{"compound": "IrPt2Ni9", "space_group": "P4/mmm, tetragonal", "system": "Co substituting for Ir, 1 out of 4", "method": "PBEsol", "density of states within about 0.4 eV of the Fermi level [states/eV per atom]": 1.541, "spin polarisation near the Fermi level [%]": -40.74, "net spin moment of the cell [μB]": 28.06, "largest spin moment on one atom [μB]": 1.869}
{"compound": "NbPt7", "space_group": "C2/m, monoclinic", "system": "neutral Nb antisite on the Pt site (next to 2 Nb and 10 Pt), 32 atoms/cell", "method": "BEEF-vdW", "density of states within about 0.4 eV of the Fermi level [states/eV per atom]": 0.756}
{"compound": "CdI2-type ZrTe2", "system": "Cr substituting for Zr, 1 out of 9", "method": "rVV10", "density of states within about 0.4 eV of the Fermi level [states/eV per atom]": 0.311, "spin polarisation near the Fermi level [%]": 6.47, "net spin moment of the cell [μB]": 2.758, "largest spin moment on one atom [μB]": 2.949}
{"compound": "SrLaRu2Ge2", "space_group": "P4mm, tetragonal", "system": "Hf substituting for La, 1 out of 4", "method": "r2SCAN+SOC", "density of states within about 0.4 eV of the Fermi level [states/eV per atom]": 0.603}
{"compound": "Ca2CoC2N2", "space_group": "C2/c, monoclinic", "method": "PBEsol", "remark": "doubtful: it relaxed to a cell whose proportions differ from the given one's by over 8%", "density of states within about 0.4 eV of the Fermi level [states/eV per atom]": 0.293}
{"compound": "Li2AuSn2", "space_group": "Fddd", "method": "r2SCAN+SOC", "density of states within about 0.4 eV of the Fermi level [states/eV per atom]": 0.242}
{"compound": "CaZn4Ge3", "space_group": "P4/mmm, tetragonal", "method": "r2SCAN+D3(BJ)", "density of states within about 0.4 eV of the Fermi level [states/eV per atom]": 0.163}
{"compound": "LaZrGe", "space_group": "P4/nmm, tetragonal", "system": "neutral Zr antisite on the La site, 24 atoms/cell", "method": "SCAN+rVV10", "density of states within about 0.4 eV of the Fermi level [states/eV per atom]": 1.067}